{"formula": "PtTeSe3S", "sg": "P1, no. 1", "xc": "r2SCAN", "remark": "doubtful: it includes the strain energy of another functional's geometry", "mixing energy relative to PtTeSe4 and PtTeS4 in the C2/m structure [meV atom⁻¹]": 1.352}